Task: estimate the LAK on r²SCAN geometries result for a Ga atom (neighbours O at 1.81, 1.81 and 1.89 Å; nearest metal Ga at 2.94 Å; 1.81 Å from the defect) with the most spin in its sphere at an O vacancy (charge +1; the missing O was bonded to 1 In and 2 Ga; nearest metals In at 1.8 Å, Ga at 1.8 Å, Ga at 2.8 Å, Ga at 3.2 Å and Zn at 3.6 Å) in underdense amorphous InGaZnO₄ of density 4.75 g/cm³ (remark: not checked against measurements; a learned potential made the glass; the isotropic part lacks core polarization; this form is never the stable one in HSE06).
Answer: ⁶⁹Ga isotropic HFC constant 1242 MHz, ⁶⁹Ga hyperfine tensor principal component with the smallest absolute value 1177 MHz, ⁶⁹Ga hyperfine coupling A_yy (intermediate-magnitude principal value) 1180 MHz and ⁶⁹Ga hyperfine coupling A_zz (largest-magnitude principal value) 1369 MHz